Calculated properties

crystal	symmetry	functional	E_f [eV/atom]
BaCa2PAs	P4mm, No. 99	PBE	-1.04
In5AlN3As3	Cm, No. 8	PBE	-0.07
In4CN3	Pm-3m, No. 221	PBE	0.50
BeCdZnTe3	P3m1, No. 156	PBE	-0.36